With HSE, we obtain for Cs2AgAuS2 (space group P-6m2) (P-6m2 ordering, 50% unlike pairs) (remark: doubtful: it includes the strain energy of another functional's geometry) a total energy with respect to the P-6m2 configuration with 0% unlike-atom pairs of -0.885 meV atom⁻¹.